Calculated properties

With PBEsol on r2SCAN geometries, we obtain for gallium interstitial in amorphous Ti$_{37}$Al$_{27}$C$_{36}$ (relaxed from the largest voids, site-averaged) (remark: not checked against measurements; a learned potential made the glass; an estimate, as the glass settled further at some sites) a dissolution energy relative to bulk Ga of 0.30 eV.
With DFT-HSE06, we obtain for molybdenum replacing gallium (MoGa) in AlGa$_{7}$As$_{8}$ (space group F$\bar{4}$3m, no. 216) (ordered compound, not a random alloy, Wyckoff site 4a, 4 × As at d$_{avg}$ = 2.46 Å, Δμ$_{i}$ = 0 for every element i (relative to the pure element)) (remark: a hybrid suits this metal reservoir poorly; not checked against measurements) a defect formation energy at mid-gap of 2.71 eV, a ground-state defect charge for E$_{F}$ − E$_{V}$ = E$_{g}$/2 of 1 e, a formation energy at the VBM for charge state +1 of 1.97 eV, a formation energy at the VBM for charge state 0 of 2.92 eV and a formation energy at the VBM for charge state -1 of 4.12 eV.
With RPBE ΔSCF on r2SCAN+rVV10 geometries, we obtain for an F atom (bonded to C, and to Ir of the surface) of intact adsorbed CF3 on Ir(111), with a quarter layer of O in fcc hollows (2×2) (coverage 0.98 per nm²) (remark: not checked against measurements; a bond of the surface opens) a F 1s binding energy shift relative to F bonded to H in gas-phase HF (work function of the adsorbate-free surface added) of -3.53 eV.
With r2SCAN-D4//ωB97X-D3(BJ), we obtain for the metathesis reaction SiBr$_{4}$ + Ga(CH$_{3}$)$_{3}$ → SiBr$_{3}$CH$_{3}$ + Ga(CH$_{3}$)$_{2}$Br in the gas phase (remark: not checked against measurements) a molar reaction enthalpy Δ$_{r}$H at T = 298 K of -100.8 kJ/mol.
Calculations on N diffusion along the Σ11 (113)[1-10] symmetric tilt grain boundary in bcc Mo with DFT-PBEsol (remark: the same calculation in r2SCAN missed its lab check) yield an interstitial N migration energy along [1$\bar{1}$0] of 1.30 eV and an interstitial N migration energy along [33$\bar{2}$] of 3.32 eV.
With DFT-r2SCAN, we obtain for an O atom (neighbours Zn at 1.97 Å (which has 4 O), In at 2.14 Å (5 O), Zn at 2.20 Å (4 O), In at 2.29 Å (6 O)) in amorphous mixed oxide of indium, gallium and zinc in the atomic proportions 2:1:3 (pristine, quenched model 4) (remark: not checked against measurements; a learned potential made the glass) an O 1s binding energy shift in the initial-state approximation, relative to the O mean in the pristine film of -0.30 eV.
With DFT-r2SCAN, we obtain for interstitial Cu at the threading screw (c-type) dislocation in GaN (space group P63mc) (Burgers vector [0001], line along [0001], lowest core structure found, one defect per 10.4 Å of line) a shortest interatomic distance from Cu in the bulk crystal (charge state +1) of 1.99 Å and a net charge on the copper atom from Löwdin population analysis, for the bulk defect with total charge +1 of 0.98 e.
With optB86b-vdW on r2SCAN geometries, we obtain for palladium diffusion via vacancies in zirconium(IV) carbide (ZrC) (space group Fm$\bar{3}$m, no. 225) (at a C lattice site with a paired C vacancy, rich limits bounded by the pure elements or by spontaneously forming vacancies, no competing compounds included) (remark: the same calculation in r2SCAN missed its lab check; diffusion in real samples may be far faster) a Q with thermal equilibrium vacancies (Zr-rich limit) of 3.01 eV and a Q with thermal equilibrium vacancies (C-rich limit) of 4.19 eV.
Calculations on ZB GaN containing 8.33% iron (cation basis) (σ = 0, single SQS configuration, Ga$_{44}$Fe$_{4}$N$_{48}$) with r2SCAN+rVV10 (remark: an electronic state is unsure) yield a mean atomic charge of Ga from Bader analysis of 1.65 e, a mean atomic charge of Fe from Bader analysis of 1.53 e and a mean atomic charge of N from Bader analysis of -1.64 e.
With PBEsol at r2SCAN's lattice, we obtain for the boron-silicon pair (BC–SiC) in carbon (C) (space group Fd$\bar{3}$m, no. 227) (C3v-symmetric defect, net charge +1) an average B–C bond length over 3 bonds to the defect B of 1.528 Å.
Calculations on the water-solvated [Sn(C$_{2}$H$_{3}$O$_{2}$)$_{2}$(H$_{2}$O)$_{2}$] complex (seesaw, singlet, ligand bound by 2 carboxyl O; ligand, in any protonation state: acetate) with ωB97M-V/SMD//B3LYP-D4 with 12 explicit outer waters yield a summed IAO partial charge of the outer waters of -0.04 e.
Calculations on C on Si's site next to S on O's site in alpha-quartz SiO2 (space group P3221) (charge +1, spin 1/2, about C1 symmetry, nucleus: O with 2 Si at 1.61 to 1.62 Å, 2.96 Å from the atom with the most spin) with DFT-HSE06 yield a ¹⁷O A-tensor eigenvalue of smallest magnitude of 2.22 MHz, a principal component of A(¹⁷O) with the second-largest magnitude of 2.26 MHz, a largest-magnitude principal value of the ¹⁷O hyperfine tensor of -9.12 MHz and a core contribution to the ¹⁷O Fermi contact term of 2.90 MHz.
Calculations on CO$_{2}$ on a Si(100)-(2×1) slab whose dimer atoms each carry one F (coverage 0.85 per nm², reacted: 1 of its O on 1 Si, its C on 1 Si, inserted into a surface bond, and in the surface 1 Si-Si bond opened) with r2SCAN+rVV10 (remark: not checked against measurements; other products may be lower) yield a reactive adsorption energy from the gas (negative if exothermic) of -0.68 eV.
With ωB97X-D3(BJ), we obtain for the transition state of the gas-phase ligand exchange PtH(CH3)(cod) + BH3 → PtH2(cod) + BH2CH3 (singlet path; cod: 1,5-cyclooctadiene) an interatomic distance R(Pt-C) of the cleaving bond of 2.11 Å, a Mayer bond order of the breaking Pt–C bond of 0.77, an interatomic distance R(B-H) of the cleaving bond of 1.22 Å, a Mayer bond order of the breaking B–H bond of 0.87, a bond-forming Pt···H distance of 2.29 Å and a Pt–H Mayer bond order (forming bond) of 0.05.
Calculations on an ordered monolayer of the alcohol C12H26O (R-OH → RO* + ½ H2, R = dodecyl) on bare (111)-oriented aluminum surface (coverage 3.63 molecules nm⁻², 1 per surface cell) with BEEF-vdW on rev-vdW-DF2 geometries (remark: not checked against measurements) yield a WF of the uncoated surface of 4.29 eV.
Calculations on N on O's site near the interface of amorphous SiO2 on amorphous InGaZnO4 (model 2) (3.5 Å into the amorphous InGaZnO4 from interface 2) with DFT-HSE06 (remark: one site in one model; a metastable level; the glass itself may hold the carrier; includes a wider rearrangement of the stack; this method missed its lab check) yield a thermodynamic charge-state transition energy (+3/+2) measured from the valence band top of amorphous InGaZnO$_{4}$ of 2.42 eV and a thermodynamic charge-state transition energy (+1/0) measured from the valence band top of amorphous InGaZnO$_{4}$ of 0.62 eV.
Calculations on a surface O atom (bonded to Cu, and to C and Al of the adsorbate; 1.1 Å above the adsorbate-free surface's top heavy atom) beside reacted AlMe2(OiPr) (split into C4H10AlO (on Cu and O) and CH3 (on O)) on bare (111) face of Cu$_{2}$O (areal coverage of 0.81 per square nanometer) with r2SCAN on r2SCAN+rVV10 geometries (remark: another termination may be more stable; the surface is metastable, as it has a lower form; includes a rearrangement of the slab; other products may be lower) yield a ground-state Bader charge of O of -1.30 e and a QTAIM charge of O in the presence of the core hole, including the hole's charge of -0.78 e.
With DFT-HSE06, we obtain for zirconium replacing lanthanum (ZrLa) in rhombohedral lanthanum aluminium oxide (space group R$\bar{3}$c, no. 167) (remark: this method missed its lab check on levels) a zero-phonon energy for hole capture at a centre of charge 0 of 4.48 eV, a Franck-Condon shift d$_{FC}$ for capture of a hole by a center of charge 0 of 1.22 eV, an avg. phonon energy (h⁺ capture at q = 0) of 57 meV, a lower limit on the Huang–Rhys factor for hole capture by a center of charge 0 of 21.2, a classical hole capture barrier (q = 0) of 2.18 eV and a photoluminescence peak energy for radiative recombination of a valence-band hole with the defect in charge state 0 of 3.26 eV.
With DFT-HSE06, we obtain for Ag on Si's site in 4H-SiC (space group P63mc) (4H polytype, charge +1, spin 1, on the hexagonal site of Si, about C1 symmetry, nucleus: Ag with 4 C at 2.12 to 2.15 Å, part of the defect, 2.14 Å from the atom with the most spin) (remark: transition-metal guests' couplings missed their lab check; the orbital term is left out, and may be large) an anisotropic ¹⁰⁷Ag hyperfine constant b (A$_{∥}$ = a + 2b) of 11.0 MHz.
Calculations on the aqueous-phase ligand exchange [Pd(C$_{2}$O$_{4}$)(H$_{2}$O)$_{2}$] + C$_{2}$O$_{4}$²⁻ → [Pd(C$_{2}$O$_{4}$)$_{2}$]²⁻ + 2 H$_{2}$O (ligand, in any protonation state: oxalate) with ωB97M-V/SMD//B3LYP-D4 with no outer waters (remark: this method missed its lab check; the method's mean absolute error on like measurements is 9.3 log units) yield a base-10 logarithm of the binding constant K at 25 °C of 16.0 and a standard reaction Gibbs energy at 25 °C of -91.1 kJ/mol.
Calculations on a single W adatom on TiN(111), with a full layer of NH in the places of the next N with r2SCAN+rVV10 (remark: the adatom is metastable, as it's lower once it enters or rearranges the surface; it has partly or wholly broken a bond of the surface; an idealized termination) yield a nearest-neighbor H distance at the lowest-energy site of 1.78 Å, a vertical adatom height in the most favourable adsorption site, referenced to the clean surface's outermost atom of -0.03 Å, a net Bader charge at the lowest-energy adsorption site of 1.65 e and a magnitude of the Hirshfeld atomic spin population N↑ − N↓ of the adatom at the minimum-energy site of 0.00 μB.
With r2SCAN+rVV10 on rescaled r2SCAN geometries, we obtain for I trapped at a vacancy of Ti in TiSi (space group Pnma) (I next to 6 Si and 4 Ti, host Si displaced off the lattice sites, including the vacancy's formation, I taken from I2 gas, removed Ti referred to the pure element) (remark: not checked against measurements) a solution energy without ZPE correction of 6.08 eV and a heat of solution with the ZPE correction calculated in r2SCAN of 6.11 eV.
Calculations on magnesium aluminium oxide (MgAl$_{2}$O$_{4}$) (space group Fd$\bar{3}$m, no. 227) (spinel structure, uniaxial tension along [110], other stresses relaxed) with DFT-r2SCAN (remark: this method missed its lab check; in r2SCAN an instability sets in before the peak) yield an ideal tensile strength (first maximum of the true stress) of 32.7 GPa and an ideal strength to Young's modulus ratio of 0.114.
Calculations on an O atom (bonded to 1 Ga and 3 Zn; to 1 Ga and 2 Zn without the defect; 3.30 Å from the defect) at interstitial H (charge -1; as a hydroxyl; nearest metals Zn at 2.4 Å, Zn at 2.4 Å, Zn at 2.5 Å, Zn at 2.6 Å and Ga at 2.7 Å) in a-GaZnO (Ga:Zn = 1:1) with DFT-r2SCAN (remark: such values missed their lab check; a learned potential made the glass; metals trap two of the electrons; includes a lasting rearrangement of the glass) yield a ¹⁷O QCC (C_Q) of -2.58 MHz and a η (EFG) of 0.76.
Calculations on the reaction Si-O + CH3OH → Si-OCH3 + H-O of one molecule with one Si-O bond in Si$_{22}$C$_{22}$O$_{33}$H$_{66}$ model of organosilicate glass (SiCOH) with a methyl-to-silicon ratio of 1 (one representative site, d(Si–O) = 1.63 Å, ∠Si–O–Si = 130°, attacked Si bound to 3 O + 1 C, leaving O to 2 Si) with PBE0-D3(BJ) on r2SCAN+rVV10 geometries (remark: the glass is a bond-switching model) yield a calculated supercell bandgap at the Γ point prior to insertion of the molecule of 7.65 eV, a calculated cell bandgap at the Γ point with the molecule adjacent, prior to reaction of 7.29 eV, a calculated supercell bandgap at the Γ point in the transition state of 7.59 eV and a calculated Γ-point electronic gap of the cell in the reaction's final state of 7.66 eV.
Calculations on the fourth intermediate in the aqueous cleavage of the Si-N bond of Si(NHSiH3)(NH2)2-NH2 (a cluster model of silicon nitride) by acid hydrolysis with H3O⁺ (3 further explicit waters, etchant at 1 mol/L, associative path; at this point: adduct) with B3LYP-D4/C-PCM yield a Si–N(leaving group) distance of 1.989 Å, a length of the new Si-O bond of 1.658 Å and a ∠(new bond, bond to LG) of 86 degrees.
With LAK on r2SCAN geometries, we obtain for a Zn atom (bonded to 4 O; 3.44 Å from the defect) (the higher in coupling of 2 such) at interstitial H (charge -1; as H on metal; nearest metals Ga at 1.6 Å, In at 2.1 Å, Zn at 2.9 Å, Zn at 3.4 Å and Zn at 3.4 Å) in amorphous mixed oxide of indium, gallium and zinc in the atomic proportions 1:2:1 (remark: such values missed their lab check; a learned potential made the glass; usually not the lowest form at this charge; includes a lasting rearrangement of the glass) a ⁶⁷Zn NMR quadrupolar coupling parameter C_Q of 21.3 MHz.
With DFT-PBEsol, we obtain for a single Mg adatom on W(211) a d$_{min}$(adatom–W) at the saddle point of the lowest-energy hopping path of 2.83 Å, a height above the topmost atom of the clean surface at the saddle point of the lowest-barrier hop of 1.65 Å, a net Bader charge at the saddle point of the lowest-energy hopping path of 1.13 e and a magnitude of the Hirshfeld atomic spin population N↑ − N↓ of the adatom at the easiest hop's saddle point of 0.00 μB.
With r2SCAN on r2SCAN+rVV10 geometries, we obtain for one Ar atom in MgSiO$_{3}$ in non-crystalline form (at one cell's bottleneck, in a ring of 3 Mg, 3 Si and 6 O atoms, centred 1.05 Å from the nearest atom of the undisturbed glass, closest contact Ar to Mg 2.29 Å) (remark: not checked against measurements; a learned potential made the glass; bonds of the glass change; a lower path may be missing) an energy barrier for permeation from the gas phase to the highest saddle point on the most favourable path through the glass of 4.05 eV and an activation energy for diffusion, from the most stable site to the top of the easiest path through the glass of 3.59 eV.
Calculations on an O atom (bonded to 1 Ga and 2 Zn; to 1 Ga and 3 Zn without the defect; 3.60 Å from the defect) at interstitial H (charge +1; as a hydroxyl; nearest metals Zn at 2.4 Å, Zn at 2.5 Å, Zn at 2.5 Å, Zn at 2.6 Å and Zn at 2.8 Å) in a-GaZnO (Ga:Zn = 1:5) with DFT-r2SCAN (remark: such values missed their lab check; a learned potential made the glass; includes a lasting rearrangement of the glass) yield a ¹⁷O QCC (C_Q) of 3.96 MHz and a η (EFG) of 0.33.
With r2SCAN on r2SCAN+rVV10 geometries, we obtain for a C atom (in C4H12N2Sb; bonded to 3 H and N; 1.1 Å above the adsorbate-free surface's top heavy atom; one of 3 alike) of the adsorbed product of the step O-H* + Sb(NMe2)3 → O-Sb(NMe2)2* + HNMe2 on hydroxylated monoclinic HfO2(-111), with 2.3 terminal OH and 2.3 bridging OH per nm² (coverage 0.76 per nm²) (remark: the product may have lower forms; less sure, as electrons probably drifted into a level that the hole pulls down) a QTAIM charge of C in the presence of the core hole, including the hole's charge of -0.82 e and an adsorbate Bader electron gain in the core-hole state (overstates charge transfer) of 0.15.
With rev-vdW-DF2 on r2SCAN+rVV10 geometries, we obtain for the reaction Si-O + HBr → Si-Br + H-O of one molecule with one Si-O bond in amorphous SiOCN containing 11 atomic percent hydrogen (modeled as Si$_{40}$O$_{40}$N$_{18}$C$_{10}$H$_{14}$) (one representative site, d(Si–O) = 1.64 Å, ∠Si–O–Si = 120°, attacked Si bound to 2 O + 2 C, leaving O to 2 Si) (remark: the same calculation in r2SCAN+rVV10 missed its lab check on reaction energies; the glass is a bond-switching model) a reaction energy relative to the gas-phase molecule and the pristine glass (negative = exothermic) of 1.64 eV.